Calculated properties

With SCAN, we obtain for Al5HfNi2 (I4/mmm, No. 139) (remark: doubtful: it includes the strain energy of another functional's geometry) a formation enthalpy of -0.63 eV per atom.
Calculations on Fe3IrN (Pm-3m) with HSE12s yield a total magnetic moment per atom of 2.15 μ_B/atom.
With MS-B86bl, we obtain for CsVCl6 (F-43m) an energy difference ΔE with respect to the R-3m phase of -15.71 meV atom⁻¹.
Calculations on Lu2SSe2 (Immm, No. 71) (under uniaxial strain of +1% in the [001] direction) with PBEsol yield a cell volume per atom of 25.2 A^3/atom.
With HSE06, we obtain for BaGeLi2SSe2Te (Cm, No. 8) a calculated E_g of 1.99 eV.
Calculations on FNbO3Rb2 (I4mm, No. 107) with PBEsol yield a lowest optical-branch frequency at the BZ center (negative for an imaginary mode) of -39.42 cm^-1, a ⟨ε_∞⟩ of 3.857, a long-wavelength index of refraction (isotropic average) of 1.964 and a Δn (n_e − n_o) of -0.353.
Calculations on La2MgO6Zr (R-3, No. 148) with WC (remark: doubtful: it includes the strain energy of another functional's geometry) yield a formation enthalpy of -3.37 eV per atom.
Calculations on ScSnBr5 (Immm) with PET-MAD-S 1.6 (machine-learned potential) yield a formation enthalpy of -1.48 eV per atom.
Calculations on Cd3MgS2Se2 (R3m, No. 160) (+3% (0001) biaxial strain, out-of-plane dimension fixed) with PET-MAD-S 1.6 (machine-learned potential) yield an E_strained − E_unstrained of 18.07 meV atom⁻¹ and a mean in-plane normal stress in the tension-positive convention of 4.306 GPa.
Calculations on BiMnNO (P4/nmm, No. 129) (under 12 GPa pressure) with PBEsol yield a DOS near E_F (about ±0.2 eV) of 0.565 states/eV per atom, a spin polarization near the Fermi level of -44.72 % and a highest spin moment of any atom of 0.586 μ_B.
Calculations on PuSb (P4/mmm) with r2SCAN yield a DOS near E_F (about ±0.2 eV) of 1.438 states/eV per atom, an average electron speed at the Fermi level of 2.221 10⁵ m/s, a spin polarization near the Fermi level of 67.75 % and a highest spin moment of any atom of 5.428 μ_B. Measurements on PuSb (Fm-3m) find an ordered moment of 0.63 μB (for Pu).
Calculations on Ag2SiS3 (Cc) with HSE06 yield a calculated E_g of 2.54 eV.
With r2SCAN, we obtain for InNSc2Y (P4/mmm, No. 123) a lattice parameter a of 4.511 Å, a unit-cell parameter c of 4.748 Å, a crystal density of 5.286 g cm⁻³, an avg. NN distance r_NN of 2.466 Å, a shortest In–neighbor distance in the first coordination shell of 3.190 Å and a first-shell In bond distance (max.) of 3.275 Å.
With HSE06, we obtain for MnPt4Zn (P4/mmm, No. 123) (remark: not the ground state) a cell volume per atom of 14.9 A^3/atom.
With r2SCAN+D3(BJ), we obtain for Nb2PtS4Se2 (C2/m, No. 12) (under biaxial strain of -1.2% in the (010) plane) a first-shell S bond distance (max.) of 2.587 Å and a strain along the (010) plane normal of 0.321 %.
Calculations on ordered Ga0.25Al0.75N (C2/m, No. 12) with TASK (remark: doubtful) yield a harmonic average of the effective mass of holes over crystal directions of 0.793 m0.
With HSE06, we obtain for BFe3 (I-42m, No. 121) a total magnetic moment per atom of 1.93 μ_B/atom.
With PBEsol, we obtain for Al6ScY2Zn6 (Fmmm, No. 69) a crystal density of 4.911 g cm⁻³, an avg. NN distance r_NN of 2.561 Å, a lattice parameter a of 5.660 Å, a b-axis lattice constant of 10.93 Å, a unit-cell parameter c of 16.98 Å and an average distance from the Sc site to its 16 nearest neighbors of 3.215 Å.
With PET-OMat-S (machine-learned potential), we obtain for GaScZn2 (Cmcm, No. 63) a shear modulus (VRH average) of 45.91 GPa, a VRH-averaged elastic modulus E of 115.7 GPa, a ν_H of 0.260, an aggregate compressional wave velocity V_P of 4.860 km s⁻¹, a shear sound speed (polycrystalline) of 2.768 km s⁻¹ and an elastic Debye temperature θ_D of 356.2 K.
With HSE06, we obtain for Cd3GeS3Te (Amm2, No. 38) an effective mass of electrons of 0.36 m0.
With HSE06, we obtain for B2CoIrSc (I-4m2, No. 119) a formation enthalpy of -0.62 eV per atom.
With WC, we obtain for FeSi2 (Cmce, No. 64) an effective mass of electrons of 5.68 m0.
With MN15, we obtain for In3Al2P4Sb (R3m) a calculated E_g of 2.34 eV.
With HSE06+D3(BJ), we obtain for Al2S2Se3Zn2 (P-3m1, No. 164) an effective mass of electrons of 0.30 m0.